Computed values

- SmCuAl (P$\bar{6}$2m), wavelength: 555, thickness: 10: PBEsol, from the optical spectrum ω$_p$,intra 2.79 eV